Calculated properties

α-cristobalite SiO$_{2}$(101) slab bearing 4.9 single silanols (≡Si-OH) per square nanometer of surface, band of the Si-O stretch of OH bonded to Si (mixed with the motion of the slab's own bonds; one mode per cell) at the reacting site after the step O-HfCl3* + H2 → O-HfHCl2* + HCl (earlier: HfCl4 binds at O-H and loses Cl as HCl), simulation cell of 1.6 nm²; rev-vdW-DF2 (remark: the product may have lower forms); mean bond length ⟨r⟩ of the stretching bonds 1.648 Å
the reaction Ti(CH3NCH2)(N(CH3)2)* → Ti(N(CH3)2)* + CH3NCH2* on Al-terminated Al3Ti(110) precovered with 8.6 C per nm², 1.4 nm² cell; RPBE//rev-vdW-DF2 (remark: the surface itself rearranges; the layer rearranges into a higher form than its reference, and a lower one may exist; the layer has a lower arrangement that the search missed; the barrier may be too high, as the path starts above the reactants' lowest state; may include a further rebuilding of the surface); activation energy from the adsorbed reactant 1.56 eV
the aqueous cleavage of the Si-O bond of Si(OH)3-OSiH3 (a cluster model of SiO2) by H3PO4, no further explicit waters, etchant at 1 mol/L, associative path; DLPNO-CCSD(T)/CBS//B3LYP-D4 plus ωB97M-V/SMD solvation (remark: this method missed its lab check); Gibbs free energy of activation ΔG‡ at 25 °C for the greatest climb from the reactants or any previously reached minimum 85.0 kJ mol⁻¹; log10 of the per-bond transition state theory rate in s⁻¹ at 25 °C in 1 M etchant -2.1
ZrCp(NMe2)3 adsorbed on bare Cu(100), coverage 0.99 per nm², intact; r2SCAN+rVV10; shortest bond length between an N atom of the adsorbate and an Cu atom of the surface 2.14 Å; largest Zr-N bond length change, adsorbed minus free molecule 0.120 Å; largest Zr-C bond length change, adsorbed minus free molecule 0.086 Å; largest C-N bond length change, adsorbed minus free molecule 0.018 Å
ZnTe, Pt interstitial; r2SCAN+rVV10 with HSE06 band edges (remark: a lower state may be missing); highest stable charge state 1 e
gaseous MnMe, name: methylmanganese; binary-encounter-Bethe (BEB) theory on G0W0 levels//ωB97X-D3(BJ) (remark: not checked against measurements; a ground state's spin is unsure); total cross section for ionization by electron impact at 50 eV 7.41 Å²; total cross section for ionization by electron impact at 70 eV 7.63 Å²; total cross section for ionization by electron impact at 100 eV 7.40 Å²; total cross section for ionization by electron impact at 200 eV 6.01 Å²; total cross section for ionization by electron impact at 500 eV 3.68 Å²; total cross section for ionization by electron impact at 1000 eV 2.28 Å²
clean m-HfO$_{2}$($\bar{1}$11), etch step *HfCl + HCl(g) → *HfCl-Cl + H (on 1 O), where Cl is shared with Hf (HCl splitting its H-Cl bond; once the site has reacted with 1 HCl), cell area 1.31 nm²; r2SCAN+rVV10 (remark: the saddle covers only a later part of the step); net Bader charge on the reacting Hf atom at the saddle point 2.70 e; net Bader charge on the reacting O atom at the saddle point -1.32 e; net Bader charge on the reacting Cl atom at the saddle point -0.72 e; net Bader charge on the reacting H atom at the saddle point 0.62 e
In-Ga-Zn oxide (amorphous, 1:4:1 metal atomic ratio), Ga atom (bonded to 5 O; 2.38 Å from the defect) (the higher in coupling of 2 such) at interstitial H (charge +1; as a hydroxyl; nearest metals Ga at 2.4 Å, Ga at 2.4 Å, Zn at 2.4 Å, Ga at 2.8 Å and Zn at 3.1 Å); r2SCAN (remark: such values missed their lab check; a learned potential made the glass); NQCC C_Q for Ga-71 16.2 MHz; electric-field-gradient (EFG) asymmetry η 0.59
thermal Mo ALD on Mo(111) using sequential pulses of CpMo(CO)2(NO), O$_{3}$ and H$_{2}$, doses: 10 Pa for 2 s then 100 Pa for 10 s then 100 Pa for 10 s, with 5 s purges; a mean-field microkinetic model on r2SCAN+rVV10//rev-vdW-DF2 (worse than guessing on published processes) (remark: this model missed its lab check; the precursor already loosens a ligand as it lands; the model has no sink for the precursor's carbon, so any that stays limits growth; saturation is unsure, as dense layers rebuild the surface; self-limited growth, with solid MoO2 favoured); net number of Mo atoms deposited per unit area per cycle at 300 °C 3.7 atoms/nm²
In-Ga-Zn oxide (amorphous, 5:1:6 metal atomic ratio), In atom (neighbours O at 2.06, 2.10, 2.16, 2.23 and 2.37 Å; nearest metal Zn at 3.14 Å; 4.61 Å from the defect) at an O vacancy (charge +1; the missing O was bonded to 2 In and 2 Zn; nearest metals Zn at 2.1 Å, In at 2.1 Å, Zn at 2.2 Å, In at 2.3 Å and Ga at 3.7 Å); r2SCAN (remark: not checked against measurements; a learned potential made the glass; the structure isn't a minimum in HSE06; it may ionize in a larger cell; this method's Ga and In couplings were 30 to 70% too small in two measured radicals; the isotropic part lacks core polarization; this form is never the stable one in HSE06); isotropic hyperfine parameter a for In-115 157 MHz; weakest principal hyperfine coupling to the indium-115 nucleus 155 MHz; intermediate-magnitude principal value of the ¹¹⁵In hyperfine tensor 155 MHz; ¹¹⁵In hyperfine interaction along the principal axis of strongest coupling 160 MHz
H-covered GaN(0001), band of the Ga-H stretch of GaH bonded to three N (2 modes per cell) at the reacting site before the step H* + H* → H2(g) (at two neighbouring top atoms (Ga-H and Ga-H); with H on three top atoms in four), simulation cell of 1.0 nm²; r2SCAN+rVV10; minimum harmonic wavenumber among the band's modes 1987 cm^-1; ν̃_harm of the band's highest-wavenumber component 1996 cm^-1
beta-Ga$_{2}$O$_{3}$, pair made of Hf substituting for Ga and an O monovacancy, Ga site of CN 6 (mean Ga–O 2.00 Å) plus O site of CN 4 (mean O–Ga 2.01 Å), net spin 1 μB at charge +2, 0 μB at charge +1, metastable at charges +2 and +1; HSE06 (remark: one charge is never the lowest (negative U); the pair isn't bound at some charges; the host also self-traps holes; such values missed their lab check); PL FWHM (0 K, hole capture, initial charge +1) 0.50 eV
S_Al substitutional defect at the coincidence interface between IrAl(110) and O-terminated SiO$_{2}$(0001) (α-quartz), one impurity atom per 1.27 nm², near-coincidence match of 10:6 surface cells, in-plane rotation 0°, misfit accommodated by straining SiO$_{2}$ 1.4% and -0.6%; PBEsol (remark: not checked against measurements; an idealized interface, with no sites tried inside the SiO2; the partner has distorted; the solute relaxes over 1 Å off that site); segregation energy at the most stable site, relative to a substitutional site in bulk IrAl (negative = favorable segregation) -2.36 eV
hydroxylated MgO(111), with 13.1 bridging OH per nm², band of the antisymmetric deformation of CH3 bonded to N (12 modes per cell) at the reacting site after the step O-H* + Hf(NMe2)4 → O-Hf(NMe2)3* + HNMe2, simulation cell of 0.9 nm²; r2SCAN+rVV10 (remark: such values missed their lab check in r2SCAN+rVV10; the product may have lower forms); minimum harmonic wavenumber among the band's modes 1453 cm^-1; ν̃_harm of the band's highest-wavenumber component 1511 cm^-1; harmonic frequency (E ⊥ surface) 1494 cm^-1; band position (harmonic, electric vector parallel to the surface) 1475 cm^-1
the transition state of the gas-phase ligand exchange ReF6 + AlCl3 → ReClF5 + AlCl2F, doublet path, step 1 of 2; ωB97X-D3(BJ); unsigned imaginary frequency ν$_{i}$ 95 cm^-1; Hirshfeld charge of the first reactant fragment 0.24 e; net spin population on the first reactant fragment 0.98
FeAl in Pm$\bar{3}$m, under (110)[001] shear, all other stress components relaxed; RPBE; true shear stress τ at γ = 1.4% 1.98 GPa; true shear stress τ at γ = 3.5% 4.90 GPa; true shear stress τ at γ = 7% 9.47 GPa; true shear stress τ at γ = 10.5% 13.4 GPa; true shear stress τ at γ = 14% 16.5 GPa